First-principles data

| Crystal | System | Functional | Remark | Result |
|---|---|---|---|---|
| a-HfO2 with a surface OH coverage of 6.7 per nm² | MoCl5 adsorbed on a full inhibitor layer of bis(dimethylamino)dimethylsilane (bound by SiMe2(NMe2)2 + H* → SiC4H12N* + C2H7N; 1.7 per nm²), less one molecule per cell,, in-plane cell area 1.19 nm² | r2SCAN+rVV10 | its electronic state is in doubt; one patch of a glass that a learned potential made | d_min(Cl_molecule–H_surface) 2.33 angstrom; d_min(Cl_molecule–Hf_surface) 3.02 angstrom; precursor Mo height above the top non-hydrogen atom of the undisturbed layer -2.2 angstrom; Bader charge of the adsorbate -0.27 e |
| a-SiO2 with a surface OH coverage of 4.1 per nm² | MoCl5 adsorbed on a full inhibitor layer of (dimethylamino)dimethyl(3,3,3-trifluoropropyl)silane (bound by SiMe2(C2H4CF3)(NMe2) + H* → SiC5H10F3* + C2H7N; 2.1 per nm²), less one molecule per cell,, in-plane cell area 1.45 nm² | r2SCAN+rVV10 | one patch of a glass that a learned potential made; the slab has a lower form | d_min(Cl_molecule–H_surface) 2.58 angstrom; d_min(Mo_molecule–O_surface) 2.44 angstrom; precursor Mo height above the top non-hydrogen atom of the undisturbed layer -2.8 angstrom; Bader charge of the adsorbate -0.04 e |